DFT-r2SCAN predicts that CdAlNO (Pmc2_1) (on the lattice of ZnAlNO) (remark: doubtful) has a hole mass (harmonic mean over directions) of 0.967 m_e.
DFT-PBEsol predicts that wolframite indium tantalate (P2/c) (+2% biaxial strain in the (010) plane) (remark: doubtful) has a hole mass (harmonic mean over directions) of 4.089 m_e.
mTASK gives Cs2Na3Br5 (C2/m) (remark: doubtful) a hole mass (harmonic mean over directions) of 3.669 m_e.
mTASK gives CsNaBr2 (P4/nmm) (+1.5% biaxial strain in the (001) plane) (remark: doubtful) a hole mass (harmonic mean over directions) of 1.694 m_e.